Calculations on monoclinic Al2CuPt in P21, No. 4 with PBEsol yield a density of states within about 0.2 eV of the Fermi energy of 0.256 states/eV per atom.

Calculations on orthorhombic NbTa5N6 in Imm2, No. 44 (-0.8% biaxial strain in the (001) plane) with PBE yield a unit-cell edge length a of 5.793 Å, a b of 8.990 Å, a unit-cell parameter c of 5.263 Å, a density ρ of 13.11 g/cc, an average nearest-neighbor distance of 2.089 Å and a shortest Nb–neighbor distance in the first coordination shell of 2.056 Å.

Calculations on 2H-SiGe (started as wurtzite) with PET-MAD-S 1.6 (machine-learned potential) yield a c44 of 40.01 GPa and a ΔE (vs. P63mc phase) of 2.85 meV/atom.

Calculations on trigonal WTaSe3Te in P3m1, No. 156 with PBEsol yield a density of states within about 0.2 eV of the Fermi energy of 0.597 states/eV per atom.